| compound | symmetry | system | functional | remark | result |
|---|---|---|---|---|---|
| Ta(N(CH₃)₂)3* dissociation to Ta(N(CH₃)₂)2* + N(CH₃)₂* on the Al termination of Al₃Ta(110) | - | - | r2SCAN+rVV10//rev-vdW-DF2 | this method puts whole depositions too far uphill | reaction energy (each species adsorbed separately) -0.06 eV |
| gas-phase dissociative ionization e⁻ + GeHMe → GeH⁺ + CH3 + 2 e⁻ | - | - | CCSD(T)//ωB97X-D3(BJ) | not checked against measurements | thermochemical threshold energy at 0 K 10.45 eV |
| amorphous oxide with a metal composition of In:Ga:Zn = 4:2:3 | - | Ga atom (bonded to 4 O at 1.82 to 1.88 Å), defect-free, melt-quenched sample 4 | HSE06 on r2SCAN geometries | such values missed their lab check; a learned potential made the glass | quadrupole coupling C_Q of ⁷¹Ga -14.8 MHz |
| Cl-terminated Si(001)-(2×1) with a subsurface P neighbour (one atom, just below the reaction site) | - | reaction SiCl2(g) + Cl* → SiCl3* (insertion in a surface bond) at a surface Si atom, surface supercell of 2.36 nm² | r2SCAN+rVV10 | not checked against measurements | adsorption energy before reaction (negative if bound) -0.31 eV; reaction energy (from the separated reactants to the product) -1.51 eV |
| NH₂-functionalized α-cristobalite SiO₂(101) with 4.9 groups/nm² | - | reaction N-H* + Zr(NMe2)4 → N-Zr(NMe2)3* + HNMe2 (first ligand exchange), surface supercell of 1.63 nm² | r2SCAN+rVV10 | the surface is metastable, as it has a lower form | Bader charge of the reacting H atom at the transition state 0.49 e; Bader charge of the reacting Zr atom at the transition state 2.39 e |
| Zn-site-doped ZnO (P63mc, [Ca]/([Ca]+[Zn]) = 6.25%, N_Ca = 2.6×10²¹ cm⁻³) | - | neutral dopants in a periodic supercell, undoped r2SCAN lattice parameters, without SOC | LAK on r2SCAN geometries | not checked against measurements | dopant scattering potential for electrons (rms matrix element times cell volume, between states 0.60 Å⁻¹ apart and 1.05 eV from the band edge) 39 eV Å³ |
| the gas-phase reaction BiCl3 + H2O → BiCl2(OH) + HCl | - | - | ωB97M-V//PBE0-D3(BJ) in PySCF | not checked against measurements | reaction enthalpy at 298 K 55.0 kJ/mol |
| sublimation 1/2 Al2(NHtBu)2(NMe2)4(s) → AlC8H22N3(g) | - | molecular crystal, space group P21/c, Z = 2 in the primitive cell | PBE0-D4//rev-vdW-DF2 | the same calculation in rev-vdW-DF2 missed its lab check on differences between like compounds | static sublimation energy (no vibrations) 181.0 kJ/mol; sublimation enthalpy at 298 K (estimated as the static energy minus 2RT) 176.1 kJ/mol |
| clean amorphous InGaZnO₄ surface | - | F atom (bonded to Ga and Zn of the surface) of reacted F2 (split into F (on Ga and Zn) and F (on Zn)), θ = 0.86 nm⁻² | r2SCAN ΔSCF on r2SCAN+rVV10 geometries | not checked against measurements; one small patch, and a learned potential made the glass; other products may be lower | core-level F 1s binding-energy shift (relative to F bonded to F in gaseous F2) -6.24 eV; initial-state part of the F 1s shift (relative to F bonded to F in gaseous F2) -3.36 eV; final-state (screening) part of the F 1s shift (relative to F bonded to F in gaseous F2) -2.88 eV |
| unmodified (001) face of monoclinic-phase HfO₂ | - | etch step *HfCl + HCl(g) → *HfCl-Cl + H (on 1 O) (HCl splitting its H-Cl bond; once the site has reacted with 1 HCl), cell area 1.06 nm² | transition-state theory on ωB97M-V//r2SCAN+rVV10 | not checked against measurements; the surface is metastable, as it has a lower form | log10 of the rate of crossing the barrier in s⁻¹ (from the gas at 1 Torr, per free site, 250 °C) 4.0; log10 of the rate of crossing the barrier in s⁻¹ (from the gas at 1 Torr, per free site, 600 °C) 3.4; log10 of the rate constant of crossing the barrier in s⁻¹ (from the adsorbed state, 25 °C) 10.3; log10 of the rate constant of crossing the barrier in s⁻¹ (from the adsorbed state, 250 °C) 10.9; log10 of the rate constant of crossing the barrier in s⁻¹ (from the adsorbed state, 600 °C) 11.3 |
| vacant O site in a stack of non-crystalline SiO₂ between TaN(001) contacts with 4.0×10¹⁴ more O atoms per cm² | - | N = 8.0×10¹³ cm⁻², a-SiO₂ site coordinated to 2 Si, 8.0 Å from the electrode's outermost plane at interface 2 | LAK | one site in one model; in the electrode's N vacancy, the O ends in a void beside the site; not checked against measurements | scavenging energy to move this site's O into the electrode (negative if favourable) (between the electrode's inner atoms) 3.27 eV; scavenging energy to move this site's O into the electrode (negative if favourable) (in a vacancy of N that the electrode already has) 3.59 eV |
| Si (elemental silicon) | Fd-3m | mode I cleavage on (111), cleaved between atomic layers spaced 2.36 Å apart | r²SCAN | - | rigid separation energy (at a rigid opening of 1.4 Å) 2.521 J/m²; rigid separation energy (at a rigid opening of 1.9 Å) 2.934 J/m²; rigid separation energy (at a rigid opening of 2.6 Å) 3.120 J/m²; rigid separation energy (at a rigid opening of 3.6 Å) 3.182 J/m²; rigid separation energy (rigidly separated, far apart) 3.196 J/m² |
| polar orthorhombic zirconium(IV) oxide | - | Mn at an interstitial site (Mnᵢ) | r²SCAN | - | Bader charge of the Mn atom (defect charge +4) 1.90 e; Bader charge of the Mn atom (defect charge +1) 1.02 e; Bader charge of the Mn atom (defect charge -1) 0.54 e; Bader charge of the Mn atom (defect charge -2) 0.39 e; Bader charge of the Mn atom (defect charge -3) 0.09 e |
| gas-phase reaction GaMe2(CF3) → GaMe(CF3) + Me | - | - | PBE0-D3(BJ) | not checked against measurements | bond dissociation enthalpy at 298 K 311.9 kJ/mol; reaction entropy at 298 K and 1 bar 141 J/(mol K) |
| SiC (carborundum) | P6₃mc | Cu interstitial at a 3SSF(5,3) on (0001), 4H polytype, Zhdanov notation read toward the Si face, charge state +1, relative to its most stable bulk site on the lower-energy side of the polar fault | r2SCAN (VASP) | not checked against measurements; uncertain by about 0.01 eV from the potential step across the fault | site energy (0.3 Å from the fault's middle towards the cation face, beside 4 C) 0.167 eV; site energy (0.3 Å from the fault's middle towards the anion face, beside 4 Si and 6 C) 1.761 eV; site energy (2.2 Å from the fault's middle towards the anion face, beside 4 C) 0.112 eV; site energy (2.8 Å from the fault's middle towards the anion face, beside 4 Si and 6 C) 1.721 eV; site energy (2.9 Å from the fault's middle towards the cation face, beside 3 C) 0.516 eV; site energy (4.7 Å from the fault's middle towards the anion face, beside 4 C) 0.047 eV |
| transition state (TS) for gas-phase formation of W(OSi(CH₃)(OSiH₃)₂)Cl₄ and HCl from WCl₅ and Si(OH)(CH₃)(OSiH₃)₂ | - | doublet path; second reactant: a molecular model of a silanol beside a methyl; surface modeled: a low-k organosilicate | ωB97X-D3(BJ) | - | magnitude of the imaginary frequency 979 cm-1; total Hirshfeld charge on the first reactant's atoms 0.01 e; net spin population on the first reactant's atoms 0.99 |
| gas-phase DEA reaction HfF₂(NH₂) + e⁻ → HfF(NH₂)⁻ + F | - | - | PBE0-D3(BJ)//ωB97X-D3(BJ) | not checked against measurements | thermochemical threshold energy at 0 K 6.29 eV |
| P42/nmc-phase ZrO₂ whose cation sites are 6.25% Lu and whose O sites are 1.56% vacant, the vacancies compensating the dopant | - | -2% biaxial strain relative to the polar phase's (001) plane, lowest-energy orientation for this phase, one Zr₃₀Lu₂O₆₃ SQS cell | r2SCAN+rVV10 | not checked against measurements | mean optical permittivity 5.05 |
| Al13 Os4 | C2/m | structure optimized with r2SCAN, axes chosen so that a > c > b | HSE06 + Boltzmann transport with a constant relaxation time | the same calculation in r2SCAN missed its lab check on Hall coefficients for a constant mean free path; so anisotropic that a polycrystal's value can lie far from the mean | ordinary weak-field Hall coefficient at 295 K (negative if electron-like) (averaged over directions) 9.22 ×10⁻¹⁰ m³/C |
| Cu interstitial in a-Ta₂O₅ | - | charge state +2, EF at midgap, averaged over the lowest-energy site of each cell | DD-PBE0 on r2SCAN geometries | not checked against measurements; a learned potential made the glass | solution energy (against a free Cu atom) -3.53 eV |
| GaN (gallium mononitride) | - | Ge on the N site (Ge_{N}), charge +1, spin 1, about C3v symmetry, nucleus: Ga with 4 N at 1.96 Å, 3.31 Å from the atom with the most spin | PBEsol on HSE06 geometries | - | quadrupole coupling eQVzz/h of ⁶⁹Ga 0.51 MHz; net spin on the atom (in its Voronoi cell) 0.000 electrons |
| gas-phase DEA reaction SiF₃ + e⁻ → SiF₂ + F⁻ | - | - | PBE0-D3(BJ)//ωB97X-D3(BJ) | not checked against measurements | thermochemical threshold energy at 0 K 1.29 eV |
| amorphous oxide with a metal composition of In:Ga:Zn = 2:2:1 | - | O atom (bonded to 1 In, 1 Ga and 1 Zn; 3.36 Å from the defect) at interstitial H (charge +1; as a hydroxyl; nearest metals In at 2.6 Å, Ga at 2.6 Å, In at 2.7 Å, Ga at 2.7 Å and Ga at 3.0 Å) | r²SCAN | such values missed their lab check; a learned potential made the glass | quadrupole coupling C_Q of ¹⁷O -3.45 MHz; field-gradient asymmetry η 0.78 |
| the reaction MoO2(acac)2(g) + 1/2 CH3OH(g) → Mo(s) + 4 CH3CHO(g) + 5/2 CO(g) | - | acac: acetylacetonate | CCSD(T) with measured sublimation enthalpies | - | reaction enthalpy at 298 K 3.79 eV |